{"compound": "Ba2Pd3PtSb4", "space_group": "P-4m2", "method": "r²SCAN", "CIE 1976 lightness": 70, "CIELAB a* (+ red, − green)": 11, "b*": 9, "CIELAB chroma C*": 14}
{"compound": "BaIn6", "space_group": "P4/nbm", "method": "r²SCAN", "CIE 1976 lightness": 84, "CIELAB a* (+ red, − green)": -1, "b*": -2, "CIELAB chroma C*": 2}
{"compound": "CaZn2Ge2", "space_group": "I4/mmm", "method": "r²SCAN", "CIE 1976 lightness": 78, "CIELAB a* (+ red, − green)": 2, "b*": -4, "CIELAB chroma C*": 4}
{"compound": "MoPd4", "space_group": "I4/m", "method": "r²SCAN", "CIE 1976 lightness": 88, "CIELAB a* (+ red, − green)": -2, "b*": 2, "CIELAB chroma C*": 3}
{"compound": "α-ThSi2-type ytterbium disilicide", "method": "r²SCAN", "CIE 1976 lightness": 80, "CIELAB a* (+ red, − green)": -1, "b*": 10, "CIELAB chroma C*": 10}
{"compound": "Sc2PdCuAl4", "space_group": "Amm2", "method": "r²SCAN", "CIE 1976 lightness": 79, "CIELAB a* (+ red, − green)": 1, "b*": 5, "CIELAB chroma C*": 5}
{"compound": "Ti2VGa", "space_group": "P4/mmm", "method": "r²SCAN", "CIE 1976 lightness": 77, "CIELAB a* (+ red, − green)": 3, "b*": -3, "CIELAB chroma C*": 4}
{"compound": "V2Co3Si", "space_group": "P63/mmc", "method": "r²SCAN", "CIE 1976 lightness": 80, "CIELAB a* (+ red, − green)": 0.00, "b*": -5, "CIELAB chroma C*": 5}
{"compound": "ScTiCo4", "space_group": "F-43m", "method": "r²SCAN", "CIE 1976 lightness": 81, "CIELAB a* (+ red, − green)": 3, "b*": 0.00, "CIELAB chroma C*": 3}
{"compound": "Sc2SbTe", "space_group": "P63/mmc", "method": "r²SCAN+rVV10", "CIE 1976 lightness": 65, "CIELAB a* (+ red, − green)": 2, "b*": -3, "CIELAB chroma C*": 4}
{"compound": "La6C2NF3", "space_group": "C2/m", "method": "r²SCAN", "CIE 1976 lightness": 51, "CIELAB a* (+ red, − green)": 1, "b*": 1, "CIELAB chroma C*": 1}
{"compound": "La3Ni2PtSn3", "space_group": "P-62m", "method": "r²SCAN", "CIE 1976 lightness": 78, "CIELAB a* (+ red, − green)": 2, "b*": -2, "CIELAB chroma C*": 2}
{"compound": "K8CaSe6", "space_group": "I-42m", "method": "r²SCAN+rVV10", "CIE 1976 lightness": 40, "CIELAB a* (+ red, − green)": 24, "b*": 4, "CIELAB chroma C*": 24}
{"compound": "Ca2LaMg2In2", "space_group": "R-3m", "method": "r²SCAN", "CIE 1976 lightness": 77, "CIELAB a* (+ red, − green)": -2, "b*": 3, "CIELAB chroma C*": 4}
{"compound": "Hf2Be2Tl", "space_group": "Cmmm", "method": "r²SCAN", "CIE 1976 lightness": 74, "CIELAB a* (+ red, − green)": 1, "b*": -2, "CIELAB chroma C*": 2}
{"compound": "Th2Ni4ZnSi3", "space_group": "P-4m2", "method": "r²SCAN", "CIE 1976 lightness": 76, "CIELAB a* (+ red, − green)": 0.00, "b*": 1, "CIELAB chroma C*": 1}
{"compound": "Zr2Zn2In", "space_group": "Cmmm", "method": "r²SCAN", "CIE 1976 lightness": 76, "CIELAB a* (+ red, − green)": 1, "b*": 0.00, "CIELAB chroma C*": 1}
{"compound": "RuIrGaGe", "space_group": "F-43m", "method": "r²SCAN", "CIE 1976 lightness": 74, "CIELAB a* (+ red, − green)": 2, "b*": -4, "CIELAB chroma C*": 4}
{"compound": "Ta15W", "space_group": "Pm-3m", "method": "r²SCAN", "CIE 1976 lightness": 69, "CIELAB a* (+ red, − green)": 8, "b*": -4, "CIELAB chroma C*": 8}
{"compound": "BaAu2SnGe", "space_group": "P4/nmm", "method": "r²SCAN", "CIE 1976 lightness": 78, "CIELAB a* (+ red, − green)": -2, "b*": 8, "CIELAB chroma C*": 8}
{"compound": "Tl3AsPo3", "space_group": "R3m", "method": "r²SCAN+rVV10", "CIE 1976 lightness": 74, "CIELAB a* (+ red, − green)": -1, "b*": -2, "CIELAB chroma C*": 2}
{"compound": "Ca5Ag4Ga", "space_group": "P4/mmm", "method": "r²SCAN", "CIE 1976 lightness": 82, "CIELAB a* (+ red, − green)": 3, "b*": 9, "CIELAB chroma C*": 9}
{"compound": "Ti2PtP2", "space_group": "P63/mmc", "method": "r²SCAN", "CIE 1976 lightness": 76, "CIELAB a* (+ red, − green)": 4, "b*": 1, "CIELAB chroma C*": 4}
{"compound": "Y2Pd5Au", "space_group": "Pbam", "method": "r²SCAN", "CIE 1976 lightness": 79, "CIELAB a* (+ red, − green)": 1, "b*": -3, "CIELAB chroma C*": 3}